{"formula": "the reaction SiF3I* → SiF3* + I* on Si-terminated Mo3Si(110)", "xc": "optB88-vdW//rev-vdW-DF2", "remark": "the same calculation in rev-vdW-DF2 missed its lab check", "activation barrier relative to the adsorbed reactant [eV]": 0.18, "TS energy vs. gas-phase reactant [eV]": -0.37}
{"formula": "MoOBr3* dissociation to MoBr3* + O* at the (111) surface of molybdenum", "xc": "rev-vdW-DF2", "remark": "this method missed its lab check; only an estimate, as no saddle converged; further bonds break past the saddle", "activation barrier relative to the adsorbed reactant [eV]": 0.08}
{"formula": "CH3CHCH* dissociation to CH3CCH* + H* at the (211) surface of rhodium", "xc": "optB88-vdW//rev-vdW-DF2", "remark": "the same calculation in rev-vdW-DF2 missed its lab check", "activation barrier relative to the adsorbed reactant [eV]": 0.50}
{"formula": "the reaction Al(N(CH3)2)(CH3)* → Al(N(CH3)2)* + CH3* on W(110)", "xc": "RPBE//rev-vdW-DF2", "activation barrier relative to the adsorbed reactant [eV]": 0.89}
{"formula": "Co(C2H5)Cl* dissociation to Co(C2H4)Cl* + H* at the (0001) surface of cobalt", "xc": "optB88-vdW//rev-vdW-DF2", "remark": "the same calculation in rev-vdW-DF2 missed its lab check", "activation barrier relative to the adsorbed reactant [eV]": 0.67}
{"formula": "Al(C2H5)Cl(a) → Al(C2H5)(a) + Cl(a) on the Al-terminated (001) face of θ-CuAl2", "xc": "optB88-vdW//rev-vdW-DF2", "remark": "the same calculation in rev-vdW-DF2 missed its lab check", "activation barrier relative to the adsorbed reactant [eV]": 0.46}
{"formula": "CH2CO* dissociation to CH2C* + O* at the (0001) surface of ruthenium", "xc": "RPBE//rev-vdW-DF2", "activation barrier relative to the adsorbed reactant [eV]": 1.06, "TS energy vs. gas-phase reactant [eV]": -0.04}
{"formula": "reaction NHNH* → 2 NH* on Mo/N-terminated β-Mo2N(001)", "xc": "r2SCAN+rVV10//rev-vdW-DF2", "remark": "the same calculation in rev-vdW-DF2 missed its lab check", "activation barrier relative to the adsorbed reactant [eV]": 1.23, "TS energy vs. gas-phase reactant [eV]": -2.58}
{"formula": "elementary step CH3C(CH2)CH2* → CH3C(CH)CH2* + H* at the Al/Ni-terminated (110) surface of NiAl", "xc": "optB88-vdW//rev-vdW-DF2", "remark": "the same calculation in rev-vdW-DF2 missed its lab check", "activation barrier relative to the adsorbed reactant [eV]": 0.97}
{"formula": "surface reaction CH2NH2* → CHNH2* + H* on the Ni-terminated δ-Ni2Si(100) surface (axes b < a < c)", "xc": "optB88-vdW//rev-vdW-DF2", "remark": "the same calculation in rev-vdW-DF2 missed its lab check", "activation barrier relative to the adsorbed reactant [eV]": 0.89}
{"formula": "CH3C(C)CH3* → CH3C(C)CH2* + H* on the Si-terminated TaSi2(10-12) surface", "xc": "rev-vdW-DF2", "remark": "this method missed its lab check", "activation barrier relative to the adsorbed reactant [eV]": 0.82}
{"formula": "dissociation of Ir(acac)3* into Ir(acac)2* and acac* on Ir(111) with 5.0 preadsorbed O atoms per nm²", "case": "1.61 nm² cell, acac: acetylacetonate", "xc": "optB88-vdW//rev-vdW-DF2", "remark": "the same calculation in rev-vdW-DF2 missed its lab check on clean surfaces' barriers; DFT didn't follow the whole path", "activation barrier relative to the adsorbed reactant [eV]": 1.11}